First-principles data

| Crystal | Space group | Case | Functional | Remark | Result |
|---|---|---|---|---|---|
| Cd3MnSe4 | R3m | - | HSE12s | not the ground state | net magnetic moment μ 0.62 μB per atom |
| trigonal LaAu<sub>2</sub>AgZn<sub>2</sub> | #164 | - | HSEsol | - | density of states N(E) averaged over approximately E<sub>F</sub> ± 0.2 eV 0.470 states/eV per atom |
| monoclinic Mo<sub>2</sub>H | #12 | - | r2SCAN | - | volume per atom 11.2 Å^3/atom |
| monoclinic CsLiSnBr<sub>4</sub>Cl<sub>2</sub> | #5 | - | MACE-MPA-0+D3(BJ) (machine-learned potential) | - | Hill shear modulus 4.65 GPa; VRH Young's modulus 12.17 GPa; highest Γ-point phonon frequency of the simulation cell 287.7 cm^-1; formation energy referenced to the P312 phases of CsLiSnCl<sub>6</sub> and CsLiSnBr<sub>6</sub> -0.010 meV/atom; ν<sub>VRH</sub> 0.310; polycrystalline longitudinal sound velocity 2.227 km/s |
| Sn2TiS5Se | Cm | - | HLE16 | doubtful | direction-averaged optical dielectric constant 9.747; n<sub>avg</sub> (long-wavelength limit, mean over directions) 3.122 |
| monoclinic Sc<sub>6</sub>Bi<sub>3</sub>TeSe<sub>2</sub> | #12 | - | r2SCAN | - | average distance from the Bi site to its 6 nearest neighbors 2.971 Å |
| L12 HfPt3 | Pm-3m | -0.75% biaxial strain in the (001) plane | LDA | - | density of states N(E) averaged over approximately E<sub>F</sub> ± 0.2 eV 0.080 states/eV per atom; E<sub>strain</sub> 2.269 meV/atom; mean in-plane stress σ<sub>∥</sub> (positive = tensile) -3.213 GPa |
| orthorhombic NiAl | #59 | - | PET-MAD-S 1.6 (machine-learned potential) | without LO-TO splitting | maximum zone-center phonon frequency (no LO-TO splitting) 399 cm^-1 |